Q: What does r2SCAN+rVV10 give for As₂GeRh₄Sb (space group Pm)?
A: The mean atomic volume is 16.1 A^3/atom.

Measurements on Si2Ti (Fddd) find a work function of 4 eV (approximate mid-value of reported values).
Q: What does r2SCAN give for a (311) slab of C54 Si₂Ti?
A: The E_vac − E_F is 4.14 eV.

Task: estimate the r2SCAN+rVV10 result for GeK₂S₂Te (space group C2/m).
Answer: formation enthalpy -0.98 eV/atom

Q: What does r2SCAN+rVV10 give for AgCs₃Te (space group Pnma)?
A: The modulus of elasticity in shear is 4 GPa and the tensile modulus is 11 GPa.

Q: What does HSE06 give for AgCuGeSe₄Zn (space group I4̄)?
A: The theoretical minimum direct energy gap is 1.25 eV, the theoretical E_g^SOC is 1.19 eV, the density is 5.51 g/cm^3 and the E_compound − E_competing phases is -1 meV atom⁻¹.

Task: estimate the HSE06 result for Cu2Zn3Br8 (space group P-4).
Answer: theoretical minimum direct energy gap 3.46 eV and theoretical E_g^SOC 3.19 eV

Q: What does r2SCAN give for Al₈Zn₅ (space group I4/m)?
A: The bulk modulus K is 89 GPa.

Q: What does r2SCAN give for a (221) slab of Ag₇Al₇F₃₂MoRb (space group P1)?
A: The specific surface energy is 0.54 J/m².

Q: What does HSE06 give for BeMg₃S₄ (space group I4̄2m)?
A: The formation enthalpy is -1.44 eV/atom.

Task: estimate the HSE06 result for NaO₃Te (space group R3).
Answer: theoretical energy band gap 1.53 eV

Task: estimate the r2SCAN result for O₁₇Pb₁₂ (space group P2/m).
Answer: modulus of elasticity in shear 14 GPa and tensile modulus 39 GPa

Q: What does r2SCAN+rVV10 give for Ca9Sb2Te6 (space group R-3)?
A: The total magnetic moment per atom is 0.00 μ_B/atom.